When Y₂NiPt (Pmc2₁, orthorhombic) is calculated with r2SCAN meta-GGA, the width of the energy range where the principal components of Re ε differ in sign is 0.00 eV and the average imaginary part of the interband relative permittivity (800–2500 nm) is 35.